ZrCaS3 (Pnma) was studied in LDA (remark: doubtful: it includes the strain energy of another functional's geometry), where its enthalpy of formation equals -1.93 eV per atom.
Within PBEsol, LuYSi2O7 (C2) is found to have an enthalpy of formation of -3.32 eV per atom.
ZrTiSi2 (Pmn21) was studied in PBE (remark: doubtful: it includes the strain energy of another functional's geometry), where its enthalpy of formation equals -0.84 eV per atom.
W3SiGe5 (Fmm2) was studied in PBE, where its enthalpy of formation equals 0.02 eV per atom.
Within SevenNet-0 (machine-learned potential), CuCoAl2 (P4/mmm) is found to have an enthalpy of formation of -0.44 eV per atom.
Al2NP (R3m) was studied in r2SCAN (remark: doubtful: it includes the strain energy of another functional's geometry), where its enthalpy of formation equals -0.83 eV per atom.
A sheet of FeCl3 (P312) (1L nanosheet) was studied in PBEsol (remark: doubtful: it includes the strain energy of another functional's geometry), where its enthalpy of formation equals -0.82 eV per atom.
SnSi4C5 (R3m) was studied in PBEsol, where its enthalpy of formation equals 0.04 eV per atom.
3R-MoSe2 was studied in MACE-MPA-0+D3(BJ) (machine-learned potential), where its enthalpy of formation equals -0.70 eV per atom. In the lab, MoSe2 (P63/mmc) shows a formation enthalpy of -234.4 kJ/mol, or -0.8098 eV/atom (298 K, fluorine combustion calorimetry).
Within PBE+D3(BJ), a sheet of BiSbSeTe2 (R3m) (1L nanosheet) is found to have an enthalpy of formation of -0.12 eV per atom.
Within PBE, Cs4H4SeS3O16 (P1) is found to have an enthalpy of formation of -1.37 eV per atom.
Within PBE+D3(BJ), ZrHf2S3Se3 (Cm) is found to have an enthalpy of formation of -1.51 eV per atom.
2H-SnS2 was studied in PET-OMat-S (machine-learned potential) (remark: doubtful: it includes the strain energy of another functional's geometry), where its enthalpy of formation equals -0.37 eV per atom. Experiment gives SnS2 (P-3m1) a formation enthalpy of -154 kJ/mol (298 K).
TaW6 (Fmmm) was studied in r2SCAN, where its enthalpy of formation equals -0.03 eV per atom.
A sheet of Bi4S3Te3 (C2/m) (1L nanosheet) was studied in PBE+D3(BJ), where its enthalpy of formation equals -0.24 eV per atom.
Bi4Se2S3Te (Cm) was studied in PBE (remark: doubtful: it includes the strain energy of another functional's geometry), where its enthalpy of formation equals -0.29 eV per atom.
Within MACE-MPA-0 (machine-learned potential), Ag2In (R-3m) is found to have an enthalpy of formation of 0.02 eV per atom.
Within PET-MAD-S 1.6 (machine-learned potential), RuIr (R-3m) is found to have an enthalpy of formation of -0.01 eV per atom.
AlInO3 (Cm) was studied in LDA (remark: doubtful: it includes the strain energy of another functional's geometry), where its enthalpy of formation equals -2.54 eV per atom.
Within MACE-MPA-0 (machine-learned potential), TaNb2P3 (Fdd2) is found to have an enthalpy of formation of -0.94 eV per atom.
A sheet of WSeS was studied in PET-OMAD-S+D3(BJ) (machine-learned potential), where its enthalpy of formation equals -0.64 eV per atom.
Within PBE, In2Ni3Sb2 (C2/m) is found to have an enthalpy of formation of -0.19 eV per atom.
Within SevenNet-l3i5 (machine-learned potential), ScGaIn2O6 (R3) is found to have an enthalpy of formation of -2.09 eV per atom.
Within PET-OMat-S (machine-learned potential), hexagonal LaCl3 (P63/m) is found to have an enthalpy of formation of -2.63 eV per atom. In the lab, it shows a formation enthalpy of -263.6 kcal/mol, or -2.858 eV/atom (298 K).
AlInCdO4 (R3m) was studied in PBE (remark: doubtful: it includes the strain energy of another functional's geometry), where its enthalpy of formation equals -1.86 eV per atom.
WGeSi (Cmmm) was studied in PET-OMAD-S (machine-learned potential), where its enthalpy of formation equals -0.21 eV per atom.
Sn3S2Se4 (Cm) was studied in optB86b-vdW (remark: doubtful: it includes the strain energy of another functional's geometry), where its enthalpy of formation equals -0.43 eV per atom.
MoWTe4 (Pmma) was studied in LDA (remark: doubtful: it includes the strain energy of another functional's geometry), where its enthalpy of formation equals -0.14 eV per atom.
Within MACE-MPA-0 (machine-learned potential), PtHfSi2 (Pmc21) (remark: doubtful: it relaxed to a cell whose proportions differ from the given one's by over 8%) is found to have an enthalpy of formation of -0.55 eV per atom.
Within vdW-DF-C09, Sb3GaSe2S2Te2 (Cm) is found to have an enthalpy of formation of -0.32 eV per atom.
A sheet of In3Te2S was studied in PBEsol, where its enthalpy of formation equals -0.35 eV per atom.
Within MACE-MPA-0 (machine-learned potential), YLu (R-3m) is found to have an enthalpy of formation of 0.04 eV per atom.